Calculated properties

compound & symmetry & method & onset of direct absorption at 1 per μm [eV] & computed onset above band gap [eV] & onset of direct absorption at 10 per μm [eV] & direct absorption at 589 nm [per μm] & efficiency of an ideal solar cell 0.5 μm thick by direct absorption [%] \\
\hline
triclinic C$_{10}$H$_{30}$N$_4$NiO$_6$ & P$\bar{1}$ & r2SCAN+rVV10 shifted to the HSE06 gap & 5.15 & 0.04 & 6.95 & 0.00 & 0.0 \\
triclinic NpKH$_2$F$_8$ & P$\bar{1}$ & r2SCAN+rVV10 shifted to the HSE06 gap & 6.20 & 2.54 & 6.41 & 0.00 & 0.1 \\
triclinic FeMgP$_2$O$_7$ & P$\bar{1}$ & r2SCAN+U shifted to the HSE06 gap & 4.56 & 0.29 & 6.75 & 0.00 & 0.0 \\
La2ScAlS6 & P21/c & r2SCAN shifted to the HSE06 gap & 3.16 & 0.36 & 3.44 & 0.00 & 3.2 \\
trigonal GaLiFr$_2$F$_6$ & P$\bar{3}$m1 & r2SCAN shifted to the HSE06 gap & 8.36 & 0.15 & 9.08 & 0.00 & 0.0 \\
triclinic Ca$_2$CuTe$_4$O$_{10}$F$_2$ & P$\bar{1}$ & r2SCAN shifted to the HSE06 gap & 4.08 & 0.03 & 5.50 & 0.00 & 0.0 \\
monoclinic ULiRbBr$_5$ & C2/c & r2SCAN+U shifted to the HSE06 gap & 3.04 & 0.03 & 3.19 & 0.00 & 4.0 \\
monoclinic Ni$_2$Ba$_2$ClF$_7$ & P2$_1$/m & r2SCAN+U shifted to the HSE06 gap & 6.02 & 0.21 & 6.28 & 0.00 & 0.0 \\
triclinic TcBaLi$_2$Cl$_8$ & P$\bar{1}$ & r2SCAN+rVV10 shifted to the HSE06 gap & 3.03 & 0.04 & 3.88 & 0.00 & 4.0 \\
trigonal AlInPbCl$_6$ & P312 & r2SCAN+rVV10 shifted to the HSE06 gap & 4.16 & 0.18 & 4.33 & 0.00 & 0.0 \\
orthorhombic PaFeF$_6$ & Immm & r2SCAN+U shifted to the HSE06 gap & 5.08 & 1.49 & 5.84 & 0.00 & 0.0 \\
monoclinic AlTlI$_4$ & P2$_1$/c & r2SCAN shifted to the HSE06 gap + spin-orbit coupling & 3.72 & 0.12 & 4.00 & 0.00 & 0.5 \\
RbNpO4 & P21/c & r2SCAN shifted to the HSE06 gap & 3.66 & 0.41 & 4.05 & 0.00 & 0.8 \\
orthorhombic TiCaRbF$_6$ & Imma & r2SCAN+U shifted to the HSE06 gap & 5.49 & 2.19 & 7.92 & 0.00 & 0.2 \\
monoclinic C$_{14}$H$_{20}$O$_5$ & P2$_1$ & r2SCAN+rVV10 shifted to the HSE06 gap & 5.44 & 0.01 & 5.66 & 0.00 & 0.0 \\
rhombohedral Ga$_3$CoLi$_3$O$_8$ & R$\bar{3}$m & r2SCAN+U shifted to the HSE06 gap & 3.50 & 0.27 & 3.85 & 0.00 & 1.4 \\
monoclinic Ti$_2$CuO$_5$ & C2/c & r2SCAN shifted to the HSE06 gap & 3.56 & 0.08 & 4.09 & 0.00 & 1.0 \\
triclinic C$_{14}$H$_{15}$NO & P$\bar{1}$ & r2SCAN+rVV10 shifted to the HSE06 gap & 4.77 & 0.11 & 5.60 & 0.00 & 0.0 \\
Bi2InGaO6 & P21/c & r2SCAN shifted to the HSE06 gap + spin-orbit coupling & 3.55 & 0.07 & 3.67 & 0.00 & 1.0 \\
tetragonal AlMgNaH$_6$ & P4$_2$nm & r2SCAN shifted to the HSE06 gap & 4.57 & 0.70 & 5.27 & 0.00 & 0.0 \\
K2(N3)I & P4/mbm & r2SCAN shifted to the HSE06 gap & 5.39 & 0.31 & 5.79 & 0.00 & 0.0 \\
CaCl6Na2Pb & R3 & r2SCAN+rVV10 shifted to the HSE06 gap & 5.34 & 0.01 & 5.61 & 0.00 & 0.0 \\
triclinic C$_{10}$H$_{26}$O$_6$P$_2$Sn & P$\bar{1}$ & r2SCAN+rVV10 shifted to the HSE06 gap & 6.99 & 0.12 & 7.04 & 0.00 & 0.0 \\
monoclinic Cu$_2$K$_4$Cs$_2$O$_5$ & C2/m & r2SCAN shifted to the HSE06 gap & 2.87 & 0.08 & 3.56 & 0.00 & 3.5 \\